First-principles data

amorphous phase of InGaZnO4 (270 K/ps quench), Ga atom (bonded to 5 O; 2.28 Å from the defect) at interstitial H (charge -1; as a hydroxyl; nearest metals Ga at 2.3 Å, Ga at 2.3 Å, Zn at 2.4 Å, Zn at 2.5 Å and In at 3.2 Å) by LAK on r²SCAN geometries (remark: such values missed their lab check; a learned potential made the glass; metals trap two of the electrons, and in HSE06 such forms are almost never as stable as charge +1; includes a lasting rearrangement of the glass) → NQCC C_Q for Ga-71 -13.6 MHz
amorphous In-Ga oxide (In:Ga = 1:2), Ga atom (bonded to 5 O; to 6 O without the defect; 3.71 Å from the defect) at an O vacancy (charge 0; the missing O was bonded to 1 In and 2 Ga; nearest metals Ga at 1.4 Å, Ga at 2.0 Å, In at 2.1 Å, Ga at 3.4 Å and Ga at 3.4 Å) by LAK on r²SCAN geometries (remark: such values missed their lab check; a learned potential made the glass; the sign means little, as η is near 1) → NQCC C_Q for Ga-71 15.9 MHz
amorphous phase of In-Ga-Zn-O with 1:4:1 cation stoichiometry, Ga atom (bonded to 4 O; 3.89 Å from the defect) at interstitial H (charge -1; as H on metal; nearest metals Ga at 1.6 Å, Ga at 1.7 Å, Ga at 2.9 Å, Ga at 3.1 Å and Ga at 3.2 Å) by LAK on r²SCAN geometries (remark: such values missed their lab check; a learned potential made the glass; usually not the lowest form at this charge) → NQCC C_Q for Ga-71 -17.4 MHz
amorphous phase of In-Ga-Zn-O with 1:3:6 cation stoichiometry, Ga atom (bonded to 4 O at 1.84 to 1.91 Å) (the lower in coupling of 2 such), defect-free, quenched sample 3 by HSE06 on r²SCAN geometries (remark: such values missed their lab check; a learned potential made the glass) → NQCC C_Q for Ga-71 -5.4 MHz
amorphous phase of In-Ga-Zn-O with 2:1:1 cation stoichiometry, Ga atom (bonded to 4 O at 1.85 to 1.97 Å), defect-free, quenched sample 7 by r2SCAN meta-GGA (remark: such values missed their lab check; a learned potential made the glass) → NQCC C_Q for Ga-71 29.2 MHz, ηQ 0.76
amorphous gallium zinc oxide with an atomic Ga:Zn ratio of 2:1, Ga atom (bonded to 4 O; 2.62 Å from the defect) at interstitial H (charge -1; as a hydroxyl; nearest metals Ga at 2.4 Å, Ga at 2.4 Å, Ga at 2.5 Å, Ga at 2.5 Å and Ga at 2.6 Å) by LAK on r²SCAN geometries (remark: such values missed their lab check; a learned potential made the glass; metals trap two of the electrons, and in HSE06 such forms are almost never as stable as charge +1) → NQCC C_Q for Ga-71 -14.8 MHz
amorphous phase of In-Ga-Zn-O with 2:2:1 cation stoichiometry, Ga atom (bonded to 5 O at 1.93 to 1.96 Å), defect-free, quenched sample 8 by r²SCAN with semicore states (remark: such values missed their lab check; a learned potential made the glass) → NQCC C_Q for Ga-71 22.8 MHz
amorphous Ga2O3, Ga atom (bonded to 4 O at 1.78 to 1.89 Å), defect-free, quenched sample 1 by r2SCAN meta-GGA (remark: such values missed their lab check; a learned potential made the glass) → NQCC C_Q for Ga-71 -23.9 MHz, ηQ 0.15
amorphous phase of In-Ga-Zn-O with 4:1:1 cation stoichiometry, Ga atom (with a share of the trapped electrons; neighbours O at 1.94, 1.97, 2.01 and 2.02 Å; nearest metal In at 2.77 Å; 4.69 Å from the defect) at interstitial H (charge -1; as a hydroxyl; nearest metals In at 2.6 Å, In at 2.6 Å, Zn at 2.7 Å, In at 2.8 Å and In at 2.8 Å) by HSE06 on r²SCAN geometries (remark: such values missed their lab check; a learned potential made the glass; metals trap two of the electrons, and in HSE06 such forms are almost never as stable as charge +1) → NQCC C_Q for Ga-71 17.4 MHz, ηQ 0.29
amorphous indium gallium oxide with an atomic In:Ga ratio of 1:1, Ga atom (bonded to 5 O at 1.82 to 2.15 Å), defect-free, quenched sample 1 by r2SCAN meta-GGA (remark: such values missed their lab check; a learned potential made the glass) → NQCC C_Q for Ga-71 -19.4 MHz, ηQ 0.34
amorphous phase of In-Ga-Zn-O with 1:2:1 cation stoichiometry, Ga atom (bonded to 4 O; 3.76 Å from the defect) at an O vacancy (charge +2; the missing O was bonded to 2 Ga and 1 Zn; nearest metals Zn at 2.1 Å, Ga at 2.7 Å, Ga at 2.9 Å, Ga at 3.3 Å and Ga at 3.3 Å) by LAK on r²SCAN geometries (remark: such values missed their lab check; a learned potential made the glass; includes a lasting rearrangement of the glass) → NQCC C_Q for Ga-71 -10.5 MHz
amorphous gallium zinc oxide with an atomic Ga:Zn ratio of 1:1, Ga atom (bonded to 4 O; 3.85 Å from the defect) at an O vacancy (charge 0; the missing O was bonded to 3 Ga; nearest metals Ga at 1.5 Å, Ga at 1.7 Å, Ga at 2.7 Å, Zn at 3.1 Å and Zn at 3.2 Å) by HSE06 on r²SCAN geometries (remark: such values missed their lab check; a learned potential made the glass; the sign means little, as η is near 1) → NQCC C_Q for Ga-71 15.6 MHz
amorphous phase of In-Ga-Zn-O with 1:3:2 cation stoichiometry, Ga atom (with a share of the trapped electrons; neighbours O at 1.84, 1.85 and 1.89 Å; nearest metal Ga at 2.87 Å; 1.67 Å from the defect) at an O vacancy (charge 0; the missing O was bonded to 2 Ga and 1 Zn; nearest metals Ga at 1.6 Å, Ga at 1.7 Å, Zn at 1.8 Å, Ga at 3.7 Å and Zn at 3.9 Å) by HSE06 on r²SCAN geometries (remark: such values missed their lab check; a learned potential made the glass) → NQCC C_Q for Ga-71 -16.3 MHz, ηQ 0.47
amorphous In-Ga-Zn oxide (In:Ga:Zn = 4:2:3), Ga atom (bonded to 4 O at 1.83 to 1.89 Å), defect-free, quenched sample 2 by HSE06 on r²SCAN geometries (remark: such values missed their lab check; a learned potential made the glass) → NQCC C_Q for Ga-71 -16.1 MHz
amorphous In-Ga oxide (In:Ga = 1:5), Ga atom (bonded to 5 O; 3.56 Å from the defect) at an O vacancy holding one H (charge -1; as H on metal; the missing O was bonded to 3 Ga; nearest metals Ga at 2.1 Å, Ga at 2.2 Å, Ga at 2.3 Å, Ga at 3.1 Å and Ga at 3.7 Å) by r2SCAN meta-GGA (remark: such values missed their lab check; a learned potential made the glass; metals trap two of the electrons, and in HSE06 such forms are almost never as stable as charge +1; includes a lasting rearrangement of the glass) → NQCC C_Q for Ga-71 20.0 MHz, ηQ 0.82
amorphous phase of In-Ga-Zn-O with 1:1:2 cation stoichiometry, Ga atom (bonded to 4 O; 3.25 Å from the defect) at an O vacancy (charge 0; the missing O was bonded to 1 Ga and 2 Zn; nearest metals Ga at 1.5 Å, Zn at 1.6 Å, Zn at 1.7 Å, Zn at 3.2 Å and Ga at 3.3 Å) by HSE06 on r²SCAN geometries (remark: such values missed their lab check; a learned potential made the glass) → NQCC C_Q for Ga-71 13.8 MHz
amorphous Ga-Zn oxide (Ga:Zn = 1:5), Ga atom (bonded to 4 O; 3.84 Å from the defect) at an O vacancy (charge 0; the missing O was bonded to 1 Ga and 3 Zn; nearest metals Zn at 1.3 Å, Zn at 1.6 Å, Zn at 1.8 Å, Ga at 2.3 Å and Zn at 3.3 Å) by HSE06 on r²SCAN geometries (remark: such values missed their lab check; a learned potential made the glass; the sign means little, as η is near 1) → NQCC C_Q for Ga-71 -4.7 MHz
amorphous phase of In-Ga-Zn-O with 2:1:2 cation stoichiometry, Ga atom (with a share of the trapped electrons; neighbours O at 1.90, 1.91 and 1.92 Å; nearest metal Ga at 2.57 Å; 1.36 Å from the defect) at an O vacancy (charge 0; the missing O was bonded to 2 Ga and 1 Zn; nearest metals Ga at 1.4 Å, Ga at 1.7 Å, Zn at 2.0 Å, Zn at 3.0 Å and In at 3.2 Å) by HSE06 on r²SCAN geometries (remark: such values missed their lab check; a learned potential made the glass) → NQCC C_Q for Ga-71 16.4 MHz, ηQ 0.64
amorphous Ga-Zn oxide (Ga:Zn = 1:2), Ga atom (bonded to 4 O; 2.80 Å from the defect) at interstitial H (charge +1; as a hydroxyl; nearest metals Ga at 2.4 Å, Zn at 2.5 Å, Zn at 2.6 Å, Ga at 2.8 Å and Zn at 3.1 Å) by LAK on r²SCAN geometries (remark: such values missed their lab check; a learned potential made the glass) → NQCC C_Q for Ga-71 -9.0 MHz
amorphous phase of In-Ga-Zn-O with 3:2:1 cation stoichiometry, Ga atom (bonded to 4 O at 1.84 to 1.90 Å) (the higher in coupling of 2 such), defect-free, quenched sample 2 by LAK on r²SCAN geometries (remark: such values missed their lab check; a learned potential made the glass) → NQCC C_Q for Ga-71 23.5 MHz
amorphous phase of In-Ga-Zn-O with 3:1:2 cation stoichiometry, Ga atom (bonded to 4 O; 3.52 Å from the defect) at an O vacancy (charge 0; the missing O was bonded to 1 In and 3 Zn; nearest metals In at 1.7 Å, Zn at 2.0 Å, Zn at 2.3 Å, Zn at 2.5 Å and Zn at 3.4 Å) by r2SCAN meta-GGA (remark: such values missed their lab check; a learned potential made the glass; it may ionize in a larger cell) → NQCC C_Q for Ga-71 14.3 MHz, ηQ 0.37
amorphous indium gallium oxide with an atomic In:Ga ratio of 2:1, Ga atom (bonded to 4 O at 1.81 to 1.88 Å) (the higher in coupling of 2 such), defect-free, quenched sample 2 by r²SCAN with semicore states (remark: such values missed their lab check; a learned potential made the glass) → NQCC C_Q for Ga-71 33.1 MHz